DFT results

- orthorhombic dilithium telluride (Pnma, no. 62): DD-r2SCANH with spin-orbit coupling calculated bandgap energy 3.57 eV